First-principles data

1. Al1 Si2 Y2 (Immm), (100) surface, 4.1 Å film: r2SCAN meta-GGA workfunction 3.51 eV
2. Cu1 Ni1 S2 Se2 (P2/m), (110) surface, 5.8 Å film: DFT (PBE) workfunction 5.06 eV
3. Ge1 Ni2 Si1 (Pmm2), (110) surface, 4.5 Å film: DFT (PBEsol) workfunction 4.86 eV
4. Bi1 Pd1 (P6_3/mmc), (11-20) surface, 6.4 Å film: DFT (PBEsol) workfunction 4.44 eV
5. Bi1 Sb1 Sn1 Te4, neutral vacant Sb site (Va(Sb)) in a sheet, 28-atom cell: DFT (PBE) (remark: doubtful) workfunction 5.37 eV
6. B2 AgSc, (110) surface, 9.6 Å film: WC workfunction 3.11 eV
7. C1 Mo1 W1 (Pna2_1), (010) surface, 9.1 Å film: DFT (PBE) workfunction 4.26 eV
8. brezinaite (Cr3S4) (C2/m), (001) surface, 16.2 Å film: PW91 workfunction 5.06 eV